First-principles data

ωB97X-D3(BJ) gives the transition state of the gas-phase ligand exchange BBr3 + AlI3 → BBr2I + AlBrI2 (singlet path, step 1 of 2) a d(B–Br) for the bond broken by the reaction of 1.99 Å, a Mayer bond order (MBO) of the B–Br bond cleaved during the reaction of 1.02, a d(Al–I) for the bond broken by the reaction of 2.49 Å, a Mayer bond order (MBO) of the Al–I bond cleaved during the reaction of 1.02, a boron–iodine distance for the bond that the reaction forms of 2.92 Å and a boron-iodine bond order from Mayer analysis for the bond that the reaction forms of 0.29.